{"compound": "Ni3S2", "space_group": "R32", "method": "r2SCAN", "compression modulus [GPa]": 139}